Calculated properties

1. unfunctionalized RuAl(110), ordered monolayer of the carboxylic acid C8H8O2 (R-COOH → RCOO* + ½ H2, R = benzyl), 3.19 molecules per square nanometre, with 2 in the computational cell: rev-vdW-DF2 (remark: this kind of calculation missed its lab check; r2SCAN+rVV10's magnetism here may be an artefact; a ring has leant over, and binds through its carbons) monolayer thickness (from the uncoated surface's top atom to the molecules', not counting H) 4.6 Å
2. an O vacancy near the interface of amorphous HfO2 on amorphous SiO2 (model 2), 1.0 Å into the amorphous HfO2 from interface 1, total charge 0, reaction: the O vacancy + H2 → 2 H on its cations: r2SCAN+rVV10 + transition-state theory with a kT/h prefactor (remark: one path at one site in one model; the H2 is bound to the site; not checked against measurements) log10 of the zero-point-corrected reverse rate per second (at 125 °C) -3.9, log10 of the zero-point-corrected reverse rate per second (at 400 °C) 3.2
3. regular C-C bond with added NH near the interface of SiO2 on the polar faces of 4H-SiC (model 4), in the 4H-SiC, 1.1 Å away from interface 1 with SiO2, Si face (0001): HSE (remark: one site in one model; a lower structure may be missing; the defect moves or rebonds away from this site; not checked against measurements) passivation reaction energy (negative if exothermic) exchanging atoms with N2 molecules and H2 molecules (Fermi level at mid-gap of 4H-SiC) 0.10 eV, passivation reaction energy (negative if exothermic) from NH3, releasing H2 (Fermi level at mid-gap of 4H-SiC) 1.21 eV
4. gas-phase silylation reaction ZrCl4 + Si2Cl6 → Zr(SiCl3)Cl3 + SiCl4: ωB97M-V//ωB97X-D3(BJ) (remark: not checked against measurements; an atom bridges the metal and another atom in the product) reaction enthalpy at 298 K 93.2 kJ/mol, Gibbs energy of reaction at 100 °C and 1 bar 88.8 kJ/mol, Gibbs energy of reaction at 200 °C and 1 bar 87.4 kJ/mol, Gibbs energy of reaction at 300 °C and 1 bar 86.0 kJ/mol, Gibbs energy of reaction at 400 °C and 1 bar 84.4 kJ/mol
5. Sn_4 cluster on TiN(111) with O at 100% of the next-layer N sites, unreacted adsorbed state: RPBE (remark: the same calculation in r2SCAN+rVV10 missed its lab check; an idealized termination) energy of the heaped or upright form less the flat-lying form 0.82 eV
6. intermediate of the gas-phase ligand exchange Rh(acac)(cod) + AlI3 → Rh(cod)I + Al(acac)I2, singlet, with both the old and the new bonds; acac: acetylacetonate, cod: 1,5-cyclooctadiene: ωB97X-D3(BJ) entropy at 298 K and 1 bar relative to the separated reactants -184.1 J/(mol K), total Hirshfeld charge on the first reactant's atoms 0.19 e
7. the reaction Ir(acac)3* → Ir(CH3C(O)CHC(CH2)O)(acac)2* + H* on Ir(100), acac: acetylacetonate: RPBE//rev-vdW-DF2 energy of the transition state relative to the gas-phase reactant 1.15 eV
8. ordered Mg0.75Cd0.25Te (space group P-43m), Bi(Te), chemically ordered alloy: HSE (remark: spin-orbit coupling matters here, and is left out; a charge may not be stable; the host's gap may be too narrow; not checked against measurements) transition level above valence band (+3/+2) 0.14 eV, transition level below conduction band (+3/+2) 2.61 eV, transition level above valence band (+2/+1) 0.39 eV, transition level below conduction band (+2/+1) 2.37 eV, transition level above valence band (+1/0) 0.54 eV, transition level below conduction band (+1/0) 2.21 eV
9. gas-phase ion-pair formation e⁻ + Si(OMe)3(Me-amd) → Si(OMe)2(Me-amd)⁺ + OCH3⁻ + e⁻, Me-amd: N,N'-dimethylacetamidinato: ωB97M-V//ωB97X-D3(BJ) (remark: not checked against measurements) thermochemical threshold energy at 0 K 7.50 eV
10. a free-standing (100) film of 6 cation layers cut from cubic (fluorite, Fm-3m) CeO2, with 1 × (O replaced by NH) on each face per 29 Å² cell: r2SCAN+rVV10 (remark: not checked against measurements) surface stress along the cell's 5.43 Å edge (positive if tensile) 1.02 N/m, surface stress perpendicular to the cell's 5.43 Å edge (positive if tensile) 1.02 N/m, magnitude of the shear surface stress along the cell's 5.43 Å edge 3.43 N/m
11. 4H-SiC (space group P6_3mc), (Ti(Si)–N(i)) defect complex, 4H polytype, charge 0, Cs symmetry, local vibrational mode: the highest of 2, mainly a stretch of C-N: r²SCAN isotope shift of the harmonic wavenumber (¹⁵N in place of ¹⁴N at the defect's N) -26.1 cm-1, isotope shift of the harmonic wavenumber (¹³C in place of ¹²C at a C 1.34 Å from the defect's N) -22.6 cm-1
12. interstitial O near the interface of amorphous Al2O3 on amorphous InGa3Zn2O8, 4.4 Å into the amorphous InGa3Zn2O8 from interface 1, bonded to 1 In + 2 O at charge +2, bonded to 1 Ga + 1 In + 1 Zn at charge -2: HSE (remark: one site in one model; the defect moves or rebonds away from this site; its depth differs with its charge; this method missed its lab check) transition level above valence band of amorphous InGa3Zn2O8 (0/-2) 1.65 eV, transition level below conduction band of amorphous InGa3Zn2O8 (0/-2) 1.21 eV, transition level above valence band of amorphous Al2O3 (0/-2) 1.42 eV, transition level below conduction band of amorphous Al2O3 (0/-2) 4.02 eV
13. NH3* dissociation to NH2* + H* on CH3/Ru(0001) with 6.9 CH3 species/nm², 1.02 nm² surface supercell: RPBE//rev-vdW-DF2 (remark: not checked against measurements) reaction energy (each species adsorbed separately) 0.38 eV
14. one additional Sc atom in an sp²-bonded amorphous BN network, charge +1 e, most stable site in each amorphous cell, cell-averaged: r²SCAN (remark: this method missed its lab check; the glass is a bond-switching model; the guest binds to a flaw of the glass in some cells; an electronic state is unsure) distance from Sc to its nearest atom 2.07 Å
15. α-GaN, (Mg(Ga)–Li(i)) defect complex, charge 0, atom: N with 1 Li at 1.94 Å, 3 Ga at 1.94 to 1.95 Å and 1 Mg at 2.11 Å, 1.9 Å from the defect: r2SCAN ΔSCF (remark: such values missed their lab check) core-level N 1s binding-energy shift (relative to the perfect crystal) -0.33 eV, initial-state part of the N 1s shift (relative to the perfect crystal) -0.41 eV, final-state (screening) part of the N 1s shift (relative to the perfect crystal) 0.08 eV
16. substitutional Cl_Co at the coincidence boundary between B20 CoSi (001) and Ti (0001), solute coverage 1 atom per 1.15 nm², 6:15 coincidence cell, 0° rotation, Ti strained 3.4% and -0.5%: RPBE (remark: the same calculation in r2SCAN missed its lab check; an idealized interface, with no sites tried inside the Ti; the partner has distorted; a lower, rearranged form isn't counted; the interface was relaxed in a higher electronic state; the conductor would break within itself first) Rice-Wang change in the work of separation per solute atom (negative if embrittling) (solute on the CoSi fracture surface) -2.11 eV
17. SiH3N(CH3)2 adsorbed on Ru/Si-terminated CsCl-type RuSi(110) precovered with 3.1 PF3 per nm², 0.97 nm² surface supercell: r2SCAN+rVV10//rev-vdW-DF2 (remark: the same calculation in rev-vdW-DF2 missed its lab check on clean surfaces; it may split as it lands) change in adsorption energy from the clean surface (positive if weaker) 0.60 eV
18. the reaction Al(CH3)2Cl* → Al(CH3)2* + Cl* on Al/Ir-terminated IrAl(110) precovered with 9.8 F per nm², 1.02 nm² cell: optB88-vdW//rev-vdW-DF2 (remark: the same calculation in rev-vdW-DF2 missed its lab check on clean surfaces' barriers; the layer has a lower arrangement that the search missed; the saddle has no imaginary mode on a rigid slab; the surface itself rearranges; the layer rearranges into a higher form than its reference, and a lower one may exist; the search may have missed a lower arrangement of the layer; may include a further rebuilding of the surface) energy of the transition state relative to the gas-phase reactant -2.39 eV
19. solution equilibrium I^- + [Cr(H2O)6]^3+ <=> [CrI(H2O)5]^2+ + H2O with water as the solvent: ωB97M-V/SMD//B3LYP-D4 with 12 explicit outer waters (remark: this method missed its lab check; the method's mean absolute error on like measurements is 2.5 log units) log10 of the binding constant at 25 °C -4.8, standard Gibbs energy of reaction at 25 °C 27.3 kJ/mol
20. IrO2 (space group P42/mnm), Au migration by the vacancy mechanism, on Ir's site, paired with a vacancy of Ir: optB86b-vdW on r2SCAN geometries (remark: the same calculation in r2SCAN missed its lab check; a structure wasn't relaxed in its final electronic state) activation energy of diffusion at a fixed vacancy concentration 4.16 eV
21. MoCo2B4 (space group Immm), (001)-oriented single crystal, current in the (001) plane at 90° to [100], completely diffuse boundary scattering at the surfaces: r2SCAN + a Boltzmann size-effect model (remark: not checked against measurements; its bulk resistivity comes from a calculation that missed its lab check) square-wire resistivity at 295 K (5 nm wide) 26.1 μΩ cm, square-wire resistivity at 295 K (10 nm wide) 17.5 μΩ cm, square-wire resistivity at 295 K (20 nm wide) 13.1 μΩ cm
22. slab model of the tetragonal HfO2 (001) surface (P42/nmc, free-standing, 6 cation layers), 2 adsorbed NH3 per face per 25 Å² surface unit cell, indices based on a 3.6 × 3.6 × 5.2 Å unit cell: HSE06 on r2SCAN+rVV10 geometries (remark: not checked against measurements; the bare film is only metastable; it may have no barrier to the lower form; sensitive to the arrangement of H; only metastable) change in ionisation energy from the bare film (from the bulk band edge, mean of both faces) -3.76 eV
23. bare hexagonal La2O3(0001), C atom (bonded to O and Mo, and to O of the surface) of intact adsorbed Mo(CO)6, coverage 0.83 per nm²: r2SCAN ΔSCF on r2SCAN+rVV10 geometries (remark: its lab check passed, but had no case like this; a bond of the surface opens; a little less sure, as it converged slowly) core-level C 1s binding energy (from the vacuum level of the adsorbate-free surface, calibrated to one measured line) 291.28 eV
24. Ruddlesden-Popper Sr5Ti4O13 with 1 Zr for Ti in 2 formula units, stress-free, space group C2, the ideal Ruddlesden-Popper cell's axes a ≤ b: PBEsol on r2SCAN+rVV10 geometries (remark: not checked against measurements) mean Born effective charge of Zr along a 6.53 e, mean Born effective charge of Zr along b 6.53 e, mean Born effective charge of Zr along c 6.20 e, mean Born effective charge of O along a -3.09 e, mean Born effective charge of O along b -3.09 e, mean Born effective charge of O along c -2.95 e
25. NbSi2 (space group P6_222), vacancy-mediated migration of magnesium, replacing silicon, with a silicon-site vacancy as its partner: RPBE on r2SCAN geometries (remark: not checked against measurements; activation energies built on it missed their lab check) migration barrier (along [001]) 0.89 eV, upper bound on the migration barrier (in all three dimensions) 1.30 eV, top of the highest hop in which the guest moves (above the lowest guest-vacancy pair) 0.37 eV
26. pristine (111) facet of Au, ordered monolayer of the sulfonic acid C4H10O3S (R-SO3H → RSO3* + ½ H2, R = butyl): r2SCAN+rVV10 on rev-vdW-DF2 geometries (remark: this kind of calculation missed its lab check; without the herringbone reconstruction) packing density with the lowest energy per molecule (out of 3.43, 3.92 and 4.58) 4.58 molecules/nm²
27. diamond-cubic Ge (Fd-3m) with 3.12% of its atoms replaced by Be (1.4×10²¹ cm⁻³), non-SOC calculation, ordered array of neutral impurities, host at its undoped r2SCAN lattice constants, conduction band edge defined at L: TASK on r2SCAN geometries (remark: the same calculation in HSE06 missed its lab check; the band edge that is followed isn't the host's outermost in this method) calculated change in the band gap on doping (between the host-like band edges) -0.058 eV
28. BN (space group F-43m), interstitial arsenic diffusion, path: the lowest for long-range travel, charge -1: HSE (remark: a rival form or path lies close; not checked against measurements) lowest principal value of the saddle's elastic dipole less the ground state's orientation average (positive if it expands the crystal) -16.5 eV, middle principal value of the saddle's elastic dipole less the ground state's orientation average (positive if it expands the crystal) -3.2 eV, highest principal value of the saddle's elastic dipole less the ground state's orientation average (positive if it expands the crystal) 21.0 eV
29. amorphous indium zinc oxide with an atomic In:Zn ratio of 5:1, In atom (bonded to 6 O; 3.82 Å from the defect) at an O vacancy holding one H (charge +1; as H on metal; the missing O was bonded to 3 In; nearest metals In at 2.1 Å, In at 2.3 Å, In at 2.4 Å, Zn at 3.1 Å and In at 3.8 Å): r²SCAN (remark: not checked against measurements; a learned potential made the glass; without the cell's charged background, about 0.2 eV higher per unit of positive charge; with the core hole its sign may differ) initial-state In 1s binding-energy shift (relative to its element's mean in the defect-free film) -0.16 eV, initial-state In 1s binding-energy shift (relative to the same atom without the defect) 0.06 eV
30. the aqueous equilibrium [Cd(C2H7NO)(H2O)4]²⁺ + H2O ⇌ [Cd(C2H7NO)(OH)(H2O)4]⁺ + H⁺, ligand, in any protonation state: ethanolamine: ωB97M-V/SMD//B3LYP-D4 with no outer waters and a literature proton hydration energy (remark: this method missed its lab check; the method's mean absolute error on like measurements is 4.1 log units) pKa at 25 °C 10.8, standard Gibbs energy of reaction at 25 °C 61.8 kJ/mol
31. the reaction RhCl(CO)2* → Rh(CO)2* + Cl* on Al/Rh-terminated RhAl(110) precovered with 5.9 Cl per nm², 1.01 nm² cell: harmonic transition-state theory on RPBE//rev-vdW-DF2 (remark: the saddle has no imaginary mode on a rigid slab; may be too fast, as any rise to the separated fragments isn't counted) log10 of the reaction probability per collision from the gas (300 °C, if the layer doesn't block it) -4.2
32. Si0.5Ge0.5(100) decorated with OH on each dimer's Si atom and H on its Ge atom, zigzag along the row, band of the Ge-H stretch of GeH bonded to Ge and two Si (one mode per cell) at the reacting site before the step O-H* + MoO2Cl2 → O-MoO2Cl* + HCl, 1.2 nm² supercell: GGA-PBEsol (remark: not checked against measurements; one random arrangement of the alloy) infrared intensity (per cell, field normal to the surface) 21 km/mol